Simulation summary

We ran r2SCAN on the (11-20) surface of SnGe3 (space group R3m) (8.3 Å film, hydrogen-capped) and found that its EA is 3.56 eV. We ran PBEsol on the (010) surface plane of SnPb4Se4Te (space group Cm) (film 6.5 angstroms in thickness) and found that its EA is 4.06 eV. When a 2D sheet of SnMgSi2O6 (space group R3) (layer number N = 1) is calculated with r2SCAN+D3(BJ) (remark: doubtful), the EA is 0.58 eV. When the (11-20) surface of RbKZn2P2 (space group P-3m1) (4.0 Å film) is calculated with LDA, the EA is 1.45 eV. We ran SCAN+rVV10 on the (110) surface plane of radium oxide (space group Fm-3m) (film 22.1 angstroms in thickness) and found that its EA is 1.08 eV. We ran PBEsol on the (11-20) surface plane of Zn2HgS3 (space group R3m) (film 7.8 angstroms in thickness) and found that its EA is 4.23 eV. When the (11-20) surface plane of ordered In0.6Ga0.4As0.4Sb0.6 (space group R3m) (film 8.8 angstroms in thickness) is calculated with r2SCAN, the EA is 3.88 eV. We ran HISS+SOC on a 2D sheet of ordered BiSbSe1.5Te1.5 (space group P2/m) (2-layer slab) and found that its EA is 5.17 eV. We ran PBEsol+D3(BJ) on a sheet of At (space group Cmce) (2 layers) and found that its EA is 5.08 eV. When the (001) surface of Tl2TeCl2Br4 (space group C2/m) (12.1 Å film) is calculated with PBEsol, the EA is 4.29 eV. When a 2D sheet of RuCuBr6 (space group C2/m) (2-layer slab) is calculated with HSE06+D3(BJ) (remark: doubtful: this k-mesh is coarse for a metal), the EA is 5.79 eV. We ran PBEsol on the (010) surface of Ga3Al2PAs4 (space group Cm) (6.0 Å film) and found that its EA is 5.02 eV. When the (100) surface plane of ordered K0.5Li0.5CuCl2 (space group I222) (film 12.7 angstroms in thickness) is calculated with PBEsol, the EA is 3.17 eV. When the (11-20) surface plane of AgBa2LiP2 (space group P-6m2) (film 11.1 angstroms in thickness) is calculated with HSE06, the EA is 2.36 eV. When the (010) surface plane of ordered CdS0.5Te0.5 (space group Pmc2_1) (film 22.5 angstroms in thickness) is calculated with r2SCAN, the EA is 4.42 eV. We ran HSE06 on the (11-20) surface plane of LaSrAsS (space group R3m) (film 8.6 angstroms in thickness) and found that its EA is 2.48 eV. When the (001) surface plane of IrPTe (space group Pbca) (film 18.3 angstroms in thickness) is calculated with HSE06, the EA is 4.09 eV. When the (100) surface of Cd2Hg2ZnTe5 (space group I-4m2) (6.8 Å film) is calculated with PBEsol, the EA is 3.96 eV. We ran mBEEF on a sheet of LiAlP2S6 (space group C2/c) (1 layer) and found that its EA is 3.51 eV. When the (110) surface plane of ordered Rb0.5K0.5Br0.5I0.5 (space group P4/mmm) (film 10.4 angstroms in thickness) is calculated with LDA, the EA is 2.10 eV. When the (11-20) surface plane of Al2B2P3As (space group P3m1) (film 8.8 angstroms in thickness) is calculated with N12, the EA is 3.90 eV. When a 2D sheet of Sn2ZrS5Se (space group Cm) (2-layer slab) is calculated with HSE06+D3, the EA is 5.38 eV. When the neutral Va_Se defect (next to 1 Sn and 2 Ti) in a sheet of SnTi2ZrSe8 (24-atom supercell) is calculated with LAK (remark: doubtful), the EA is 5.22 eV. We ran LDA on the (001) surface plane of TlCsF2 (space group C2/m) (film 10.8 angstroms in thickness) and found that its EA is 2.00 eV.